{"compound": "C", "space_group": "Fd-3m", "system": "interstitial C, net spin 1 μB at charge -1 and 0 μB at charge -2, in a metastable form at charge -2", "method": "HISS", "remark": "one charge would lose its carrier to a band; such values missed their lab check", "emission linewidth at 0 K for hole capture by the -2 charge state [eV]": 0.18}
{"compound": "monoclinic Ga2O3", "system": "Pd_{Ga}, on the Ga site with 6 O neighbours at a mean 2.00 Å, net spin 0 μB at charge +1 and 1 μB at charge 0", "method": "DD-r2SCAN", "remark": "the host also self-traps holes; such values missed their lab check", "emission linewidth at 0 K for hole capture by the 0 charge state [eV]": 0.59}
{"compound": "β-Si3N4", "system": "O_{N}–B_{Si} center, on the N site with 3 Si neighbours at a mean 1.74 Å, net spin 1 μB at charge -1 and 0 μB at charge -2, in a metastable form at charge -1", "method": "DD-r2SCAN", "remark": "one charge is never the lowest (negative U); the pair isn't bound at some charges; such values missed their lab check", "emission linewidth at 0 K for hole capture by the -2 charge state [eV]": 0.81}
{"compound": "monoclinic HfO2", "system": "La_{Hf}–C_{O} center, on the O site with 3 Hf neighbours at a mean 2.08 Å, net spin 1 μB at charge +2 and 2 μB at charge +1, in a metastable form at charge +1", "method": "DFT-r2SCAN", "remark": "it has rearranged away from the named sites; one charge is never the lowest (negative U); a lower electronic state was found; the host also self-traps holes; such values missed their lab check", "emission linewidth at 0 K for hole capture by the +1 charge state [eV]": 0.49}
{"compound": "GaN", "system": "Mn_{Ga}–Ca_{Ga} center, net spin 4 μB at charge -1 and 5 μB at charge -2", "method": "DFT-r2SCAN", "remark": "the pair isn't bound at some charges; such values missed their lab check", "emission linewidth at 0 K for hole capture by the -2 charge state [eV]": 0.42}
{"compound": "HfZrO4", "space_group": "Pc", "system": "F on O's site next to interstitial H, on the O site with 1 Hf + 2 Zr neighbours at a mean 2.11 Å, net spin 1 μB at charge +1 and 0 μB at charge 0, in a metastable form at charge +1", "method": "DD-r2SCAN", "remark": "one charge is never the lowest (negative U); such values missed their lab check", "full width at half maximum of the emission band at 0 K for electron capture at charge +1 [eV]": 0.63}
{"compound": "wurtzite AlN", "space_group": "P63mc", "system": "Be on Al's site next to a vacancy of N, net spin 0 μB at charge +2 and 1 μB at charge +1", "method": "DFT-HSE06", "remark": "such values missed their lab check", "full width at half maximum of the emission band at 0 K for electron capture at charge +2 [eV]": 0.55}
{"compound": "4H-SiC", "space_group": "P63mc", "system": "vanadium (V, which isn't a vacancy) on Si's site next to a vacancy of Si, on the hexagonal site of Si and the quasi-cubic site of Si, net spin 1 μB at charge 0 and 2 μB at charge -1", "method": "DD-r2SCAN", "remark": "the same atoms are lower as another defect; the spin is unsure; may be a broken-symmetry spin state; such values missed their lab check", "full width at half maximum of the emission band at 0 K for electron capture at charge 0 [eV]": 0.33, "emission linewidth at 0 K for hole capture by the -1 charge state [eV]": 0.34}
{"compound": "cubic Y2O3", "space_group": "Ia-3", "system": "vacancy of Y, on the Y site with 6 O neighbours at a mean 2.28 Å, net spin 2 μB at charge +1 and 1 μB at charge 0", "method": "DD-r2SCAN", "remark": "such values missed their lab check", "full width at half maximum of the emission band at 0 K for electron capture at charge +1 [eV]": 0.57}
{"compound": "Si", "system": "Te_{Si}–Bi_{Si} center, net spin 0 μB at charge +1 and 1 μB at charge 0", "method": "DD-r2SCAN", "remark": "it has rearranged away from the named sites; such values missed their lab check", "full width at half maximum of the emission band at 0 K for electron capture at charge +1 [eV]": 0.06, "emission linewidth at 0 K for hole capture by the 0 charge state [eV]": 0.07}